DFT results

RPBE ΔSCF on r²SCAN+rVV10 geometries gives a surface Ta atom (bonded to 5 N, and to I of the adsorbate; 0.6 Å below the adsorbate-free surface's top heavy atom; one of 2 alike) beside reacted HI (split into I (on Ta) and H (on Ta)) on bare, distorted (100) surface of cubic TaN (0.65 nm⁻² coverage) (remark: its lab check passed, but had no case like this; the thin slab distorts; the surface is metastable, as it has a lower form; the slab is probably too thin, so it may be 0.4 eV off; its calibration, in a metal, may not carry over; other products may be lower) a BE(Ta 4f7/2) relative to the Fermi edge with single-line experimental calibration of 23.67 eV.